First-principles data

We ran ωB97X-D3(BJ) on gaseous BMe3(NHMe2)⁺ (doublet, cation of: (dimethylamine)trimethylboron) and found that its highest Hirshfeld spin population on one methyl ligand is 0.70 and its Hirshfeld spin population on the dimethylamine ligand is 0.03.